First-principles data

rev-vdW-DF2 run on alpha-AlH3 finished: energy change on transforming this structure into a Fd-3m polymorph = 0.024 eV per atom, energy change on transforming this structure into a Cmcm polymorph = 0.012 eV per atom